First-principles data

1. Na4RuH6 (R-3c), Ir substituting for Ru, 1 in 4: DD-PBE0 (remark: doubtful) net spin magnetic moment per cell 0.500 Bohr magnetons, largest atomic spin magnetic moment 0.089 Bohr magnetons
2. intermetallic ZrNiCuAl (112̄0) surface (P6̄m2), 10.3 Å thick film: r²SCAN mean nearest-neighbour (NN) spacing 2.499 Å, film thickness t from the outermost nuclear positions 8.349 Å, minimum interatomic distance 2.383 Å
3. delafossite ScCuO2 (R-3m), Hf substituting for Cu, 1 in 7: GGA-PBEsol substitution energy -0.44 eV
4. barium aluminum oxide (BaAl₂O₄) (P6₃22), bromine replacing oxygen (5-fold site), 12.5% Br substitution: PBEsol+D3 net spin magnetic moment per cell 1 Bohr magnetons, largest atomic spin magnetic moment 0.444 Bohr magnetons
5. MgSnO3 (R3c), (11-20) surface, 7.9 Å film: HSEsol CBM depth below vacuum 5.15 eV
6. Sc2RuNi (Fm-3m), (110) surface, 8.9 Å film: HISS calculated band gap Eg 0.00 eV
7. Ba6Zn3InGe4 (C2): r²SCAN E_f -0.56 eV/atom
8. strontium zirconium palladium telluride (SrZrPdTe₃) (P2₁/m): r²SCAN cell length a 8.152 Å, b 4.179 Å, unit cell dimension c 10.47 Å
9. intermetallic Y₂ScRh₃ (P4/mmm): r²SCAN (remark: doubtful) near-Fermi-level density of states (DOS, window half-width ≈ 0.2 eV) 0.358 states/eV per atom
10. Y8ZnP3Te4 (R-3m), neutral P interstitial, 32-atom cell: r²SCAN maximum host-atom displacement 2.491 Å
11. lithium uranium nitride (LiUN₂) (I4₁/amd): N12-SX largest atomic spin magnetic moment 1.023 Bohr magnetons
12. magnesium zinc telluride (MgZnTe₂) (Pna2₁), (010) facet, 17.7 Å thick film: HISS (remark: doubtful: it includes the strain energy of another functional's geometry) specific surface energy 0.30 J/m²